First-principles data

crystal, symmetry, system, theory, result
Ta₂S₅, Cmmm, at a pressure of 1.5 GPa, r2SCAN, lattice constant a 4.867 Å; lattice constant b 14.66 Å; lattice constant c 4.725 Å; density 5.145 g/cm³; mean distance to the nearest neighbour 2.371 Å; shortest distance from S to its first shell of neighbours 2.332 Å
LuRbSbI, R3m, at a pressure of 4 GPa, PBEsol, lattice constant a 4.305 Å; lattice constant c 24.27 Å; density 6.510 g/cm³; mean distance to the nearest neighbour 3.061 Å; mean distance from the Sb site to its 3 nearest neighbours 2.854 Å